First-principles data

Formula, Space group, Method, Result
NiRh4Pt4, No. 139, r2SCAN meta-GGA, magnetisation 0.46 T; spin polarisation at Fermi level 3 %
Bi4VTe7, P-3m1, r2SCAN+rVV10, magnetisation 0.088 T
NaAgPuS3, No. 11, r2SCAN meta-GGA, magnetisation 0.33 T
In2USnCl8, No. 2, r2SCAN+rVV10, magnetisation 0.064 T
MnPuF6, Fm-3m, r2SCAN+U, magnetisation 0.69 T
Co7Zn, No. 225, r2SCAN meta-GGA, magnetisation 1.63 T; spin polarisation at Fermi level -75 %
LaHfNi10, Pmmm, r2SCAN meta-GGA, magnetisation 0.24 T; spin polarisation at Fermi level -51 %
Pu2BrCl3, No. 12, r2SCAN+rVV10, magnetisation 0.79 T
CaGd4ON4, No. 87, r2SCAN meta-GGA, magnetisation 2.15 T
Co6AlGe, No. 123, r2SCAN meta-GGA, magnetisation 1.18 T; spin polarisation at Fermi level -15 %
Fe2Co2Ni5, No. 12, r2SCAN meta-GGA, magnetisation 1.56 T; spin polarisation at Fermi level -65 %
V17Mn3Si12, Amm2, r2SCAN meta-GGA, magnetisation 0.14 T; spin polarisation at Fermi level 11 %
Ti4FeCo3, No. 123, r2SCAN meta-GGA, magnetisation 0.30 T; spin polarisation at Fermi level 62 %
Fe9(PO4)8, P-1, r2SCAN+U, magnetisation 0.11 T
RaRhF6, R-3m, r2SCAN meta-GGA, magnetisation 0.095 T
InTiSn2Cl8, No. 2, r2SCAN+U+rVV10, magnetisation 0.034 T
gadolinium dichloride, No. 160, r2SCAN+rVV10, magnetisation 1.20 T
Gd2GeO5, No. 62, r2SCAN meta-GGA, magnetisation 0.38 T
Sr8ZnGa2, No. 12, r2SCAN meta-GGA, magnetisation 0.010 T; spin polarisation at Fermi level 53 %
WPd12Sn3, No. 123, r2SCAN meta-GGA, magnetisation 0.041 T; spin polarisation at Fermi level 39 %
Ce3ZnS6, Cmc21, r2SCAN meta-GGA, magnetisation 0.095 T; spin polarisation at Fermi level 100 %
CsBe2PuF8, No. 5, r2SCAN+U, magnetisation 0.31 T
Hf4PtGa, No. 124, r2SCAN meta-GGA, magnetisation 0.023 T; spin polarisation at Fermi level 1 %
Pu2Br3F2, No. 12, r2SCAN+rVV10, magnetisation 0.72 T
Ti6ZnBi, No. 187, r2SCAN meta-GGA, magnetisation 0.027 T; spin polarisation at Fermi level 18 %
MnCo2Ni9, P4/mmm, r2SCAN meta-GGA, magnetisation 1.28 T; spin polarisation at Fermi level -70 %
Li4V2(HPO4)3(PO4), No. 1, r2SCAN+U, magnetisation 0.20 T; spin polarisation at Fermi level 100 %
MgFeIr4Ga2, No. 123, r2SCAN meta-GGA, magnetisation 0.45 T; spin polarisation at Fermi level 36 %
LiCa2Rh3, No. 166, r2SCAN meta-GGA, magnetisation 0.12 T; spin polarisation at Fermi level -50 %
K3NiO2, No. 136, r2SCAN meta-GGA, magnetisation 0.092 T
Mg6RuTe2, No. 189, r2SCAN meta-GGA, magnetisation 0.009 T; spin polarisation at Fermi level 18 %
CrMn, No. 221, r2SCAN meta-GGA, magnetisation 0.30 T; spin polarisation at Fermi level -2 %